Simulation summary

compound	symmetry	system	theory	remark	Fermi level above E_V at which the stable charge state changes between 0 and -2, for a hydrostatic volume change of -1.5% [eV]	Fermi level above E_V at which the stable charge state changes between 0 and -2, for a hydrostatic volume change of +1.5% [eV]	(0/-2) charge transition level above the VBM at -2% biaxial strain in the (001) plane [eV]	(0/-2) charge transition level above the VBM at +2% biaxial strain in the (001) plane [eV]	thermodynamic transition level ε(0/-2) relative to the valence band maximum, uniaxial stress along [100] giving -1% strain [eV]	thermodynamic transition level ε(0/-2) relative to the valence band maximum, uniaxial stress along [100] giving +1% strain [eV]
beta-Ga2O3	C2/m	Ti on Ga's site next to a vacancy of Ga, in its lowest form at each charge	HSE06 hybrid DFT	the supercell may bias an open shell's anisotropy; its two charges lie on unlike sites or axes; not checked against measurements	1.741	1.639	1.767	1.445	1.735	1.636